First-principles data

Cu4SiP8 (space group I4_1/a, tetragonal) by hybrid DFT (HSE06) -> calculated smallest direct gap 2.10 eV, density 4.12 g cm⁻³, E_compound − E_competing phases 0 meV atom⁻¹